When the reaction PH3(g) → PH2* + H* (dissociative adsorption) at two bonded surface atoms (bare Si and bare Si) on hydrogen-passivated silicon (110) surface outside the reaction site (1.25 nm² surface cell) is calculated with transition-state theory on HSE06-D3(BJ)//r²SCAN+rVV10 with a ωB97M-V cluster correction (remark: r2SCAN+rVV10 missed its lab check on barriers), the log10 of the reaction rate per free site in s⁻¹ from the gas at 1 Torr and 400 °C is 3.3, the log10 of the reaction rate per free site in s⁻¹ from the gas at 1 Torr and 600 °C is 3.1, the log10 of the reaction rate per free site in s⁻¹ from the gas at 1 Torr and 800 °C is 3.0, the log10 of the reaction rate per free site in s⁻¹ from the gas at 1 Torr and 1000 °C is 3.0, the lg(k/s⁻¹), adsorbed state → TS, at 400 °C is 6.8 and the lg(k/s⁻¹), adsorbed state → TS, at 600 °C is 8.2.